Calculated properties

one-shot HSE06 on r²SCAN+rVV10 orbitals and geometries gives a substrate-free ZrO₂ film with a thickness of 6 cation layers, cut parallel to the (100) plane of the polar Pca21 crystal (polar axis c, 1×2 cell, bare, doped with 2 Al for Zr and 1 O vacancy per 51 Å² cell, dopants in the middle layers) (remark: not checked against measurements; includes the doped film's leaving its phase) an energy to dissolve Al from α-alumina, with the displaced host cations forming monoclinic ZrO₂ of 0.519 eV per Al.
one-shot HSE06 on r²SCAN+rVV10 orbitals and geometries gives a substrate-free HfO₂ film with a thickness of 6 cation layers, cut parallel to the (001) plane of the polar Pca21 crystal (polar axis c, 1×2 cell, with 2 × (OH⁻ added on the positive face and H⁺ added on the negative face), doped with 2 Al for Hf and 1 O vacancy per 52 Å² cell, dopants in the middle layers) (remark: not checked against measurements; the doped film is only metastable) an energy to dissolve Al from α-alumina, with the displaced host cations forming monoclinic HfO₂ of 0.844 eV per Al.